Computed values

Within r2SCAN+U (on a learned potential's structures, which DFT didn't relax again where its forces were small, with any size correction from that potential's own relaxations), La$_{12}$Mo$_{11}$O$_{36}$ (P-1) is found to have an interstitial Cu migration barrier along the lowest-energy path of 3.37 eV.
AcW$_2$Si$_2$C (P4/mmm) was studied in r2SCAN, where its surface energy of the most stable facet and termination equals 0.63 J/m².
Within r2SCAN, manganese disilicide (C2/m) is found to have an enthalpy of formation of -0.23 eV per atom.
a rhenium(VII) oxide(001) slab (P2$_1$/c) was studied in r2SCAN, where its surface energy equals 0.04 J/m².
Within r2SCAN, Lu$_6$Zr$_{21}$C$_{26}$ (I4mm) is found to have a V/N of 13.6 Å3/atom.
FeTi$_6$GeO$_{16}$ (Pmmn) was studied in r2SCAN+U, where its mass per unit volume equals 4.52 g/cc and its formation energy ΔE$_{cp}$ relative to the most competing phases equals 48 meV atom⁻¹.
Within r2SCAN+rVV10, Cd$_2$GeTe$_4$ (P-42m) is found to have a theoretical energy band gap of 0.60 eV.
Gd$_2$MgZrO$_6$ (Ibca) was studied in HSE06, where its enthalpy of formation equals -3.34 eV per atom.
Within HSE06 (on a learned potential's structures, which DFT didn't relax again where its forces were small, with any size correction from that potential's own relaxations, and in HSE06's lattice), titanium dioxide (Pmmn) (ion: H, by: interstitial, directions: 1) is found to have a HSE06 diffusion barrier for interstitial hydrogen along the most favourable path of 0.73 eV.
Pb4HfTi3O12 (I4mm) was studied in r2SCAN, where its shear modulus of elasticity equals 46 GPa and its elastic modulus equals 118 GPa.
Within r2SCAN, Pt$_2$PbTe (Pmmn) is found to have an enthalpy of formation of -0.26 eV per atom.
Ti3N2 (Cmcm) was studied in r2SCAN, where its net spin moment equals 0.00 μ_B/atom.
copper indium diselenide (Pbam) was studied in r2SCAN+rVV10, where its theoretical E$_g$ (direct) equals 0.06 eV. In experiments on CuInSe2 (I-42d), the band gap is 1.04 eV (298 K).
BaZn$_3$(NH$_2$)$_3$ClF$_4$ (P1) was studied in HSE06, where its theoretical E$_g$ (direct) equals 4.70 eV, its theoretical SOC-corrected band gap equals 4.62 eV, its mass per unit volume equals 3.30 g/cc and its formation energy ΔE$_{cp}$ relative to the most competing phases equals 79 meV atom⁻¹.
ilmenite cadmium titanate was studied in r2SCAN+U, where its shear modulus of elasticity equals 57 GPa and its elastic modulus equals 153 GPa. As measured, CdTiO3 (perovskite, Pnma) has a shear modulus of 98 GPa (isotropic aggregate value).
KLiO (P4/nmm) was studied in HSE06, where its formation energy ΔE$_{cp}$ relative to the most competing phases equals 29 meV atom⁻¹.
Ba18Y11IrMo6O54 (P-1) was studied in r2SCAN, where its V/N equals 15.2 Å3/atom.
Within r2SCAN, Nb$_{20}$Ir$_3$Ga$_7$ (Pm) is found to have a bulk modulus of 192 GPa.
Within r2SCAN+U, a Ge$_2$MoO$_6$(101) slab (Pbcn) is found to have a surface energy of 1.30 J/m².
Within r2SCAN+rVV10, Cs2Ta2Te3Se3 (P3m1) is found to have a net spin moment of 0.00 μ_B/atom.
The (011) surface of BaCd2O3 (Immm) was studied in r2SCAN, where its surface energy equals 0.80 J/m².
Within HSE06, Cs$_2$BeAlTiO$_4$(AsO$_4$) (Pc) is found to have a theoretical E$_g$ (direct) of 5.85 eV, a theoretical SOC-corrected band gap of 5.84 eV, a mass per unit volume of 3.87 g/cc and a formation energy ΔE$_{cp}$ relative to the most competing phases of 25 meV atom⁻¹.
KLu$_2$CuSe$_4$ (Cmcm) was studied in HSE06, where its theoretical E$_g$ (direct) equals 2.01 eV and its theoretical SOC-corrected band gap equals 1.71 eV.
ordered In$_{1.5}$Al$_{0.5}$O$_3$ (Pna2$_1$) was studied in r2SCAN, where its mass per unit volume equals 6.23 g/cc, its formation energy ΔE$_{cp}$ relative to the most competing phases equals 67 meV atom⁻¹ and its crystal binding energy relative to isolated atoms equals 4.93 eV per atom.